CaMgAu₂Si₂ (space group P3̄m1, trigonal) / PET-OMat-S (machine-learned potential) / lowest ω_opt(Γ) (< 0 if imaginary) 47.30 1/cm
BiSb₃SeTe₅, two-dimensional crystal, +2% in-plane uniaxial strain perpendicular to the shortest lattice vector / DFT (PBEsol) / calculated minimum direct energy gap 0.821 eV